## a shorted capacitor of polar (Pca21) Hf0.5Zr0.5O2 (001) between W(110) electrodes, 8 cation planes thick, ordered alloy, bcc W strained to fit the film, abrupt single-domain model, polarization counted from cubic fluorite, with La in place of all the outermost cations and 1/2 O removed for each outermost cation at its top interface, polarized toward the top interface, at the interface that the polarization points away from
r2SCAN+rVV10 results
remark: not checked against measurements
surface density of contacts between the film's Zr and the electrode's W: 13.9 per nm²
minimum d(Zr–W) across the interface (film Zr, electrode W): 2.93 Å
average Zr–W contact length (Zr in the film, W in the electrode): 3.40 Å

## short-circuited WN(0001)/Hf$_{0.5}$Zr$_{0.5}$O$_2$(111)/WN(0001) capacitor with a polar Pca2_1 film and N-terminated electrodes, 6 cation planes thick, ordered alloy, NiAs-type WN strained to fit the film, abrupt single-domain model, polarization counted from cubic fluorite, at the interface that the polarization points away from
r2SCAN+rVV10 results
remark: not checked against measurements; an electrode reconstructed
surface density of contacts between the film's Zr and the electrode's W: 2.2 per nm²
minimum d(Zr–W) across the interface (film Zr, electrode W): 3.92 Å
average Zr–W contact length (Zr in the film, W in the electrode): 3.92 Å